Calculated properties

At the DFT-r2SCAN level, BeZn3Te4 in P-43m (+3% biaxial strain in the (001) plane, other dimensions held) shows a static ε<sub>r</sub> of 10.7.